We ran r²SCAN on tetragonal YCu4Zn2 intermetallic (I4/mmm) ((001) biaxial strain, ε = +1.5%) and found that its volume is 14.7 Å³/atom.